Computed values

GaP (gallium phosphide) (F-43m, No. 216), Ga-site Mg at the 30° P-core Shockley partial, Burgers vector 1/6⟨112⟩, line along ⟨110⟩, glide plane (111), core structure: glide set, with its core atoms paired along the line, one defect per 15.4 Å of line by r2SCAN (remark: this method missed its lab check in Si; includes the potential of a charged line, which depends on the cell) -> binding energy to the dislocation (positive = attractive) at a Fermi level 0.29 eV above the VBM 0.68 eV, binding energy to the dislocation (positive = attractive) at a Fermi level 1 eV above the VBM 0.68 eV
GaAs (F-43m), Ge on Ga's site at the perfect screw dislocation, Burgers vector 1/2⟨110⟩, line along ⟨110⟩, core structure: glide set, reconstructed with a double period, one defect per 16.0 Å of line by HSE06 on r2SCAN geometries (remark: the same calculation in r2SCAN missed its lab check in Si) -> binding energy to the dislocation (positive = attractive) at a Fermi level 0.17 eV above the VBM 0.39 eV, binding energy to the dislocation (positive = attractive) at a Fermi level 1.16 eV above the VBM 1.09 eV